Computed values

formula, space group, theory, calculated energy gap [eV]
Mo₂WHfN₄, "C2/m, monoclinic", r2SCAN, 0.0